Cl substituting for Si at the Σ5 (310)[001] symmetric tilt grain boundary in fluorite CoSi2, 1.12 solute atoms/nm²
functional: DFT-r2SCAN
remark: a lower structure may exist
minimum Cl-Co distance: 2.17 Å
minimum Cl-Si distance: 2.38 Å
Bader partial charge on the Cl solute: -0.77 e
expansion normal to the boundary relative to the clean boundary: 0.03 Å